Computed values

Calculations on the etch step (*Ge)2(*GeH)Ge(OH) + HCl(g) → (*Ge)(*GeH)GeCl(OH) + *GeH (HCl breaking the Ge-Ge back bond) on Ge(100)-(2×1) surface with one OH and one H per dimer (all OH on the same side of the dimer row) (the Ge atom with initial neighbours O 1.80 Å, Ge 2.44 Å, Ge 2.45 Å, Ge 2.52 Å, cleaving its 2.45 Å bond, 1.28 nm² slab cell) with r2SCAN+rVV10 (remark: a proton is already shared or passed in the adsorbed state) yield a change in zero-point energy upon adsorption, before reaction of 0.17 eV.